DFT results

compound; case; theory; remark; nitrogen-hydrogen distance in the activated complex (bond being broken) [Å]; H···F distance in the TS geometry (bond making) [Å]; ν‡ (magnitude of the imaginary frequency, fixed slab) [cm^-1]; net adsorbate charge at the transition state from Bader analysis [e]; zero-point vibrational energy correction to the forward reaction barrier [eV]
reaction NH3* + F* → NH2* + HF* on Ru(0001) precovered with 13.8 O per nm²; slab area 1.02 × 10⁻¹⁴ cm² per cell; rev-vdW-DF2; the layer rearranges into a higher form than its reference, and a lower one may exist; 1.30; 1.12; 258; -0.34; -0.14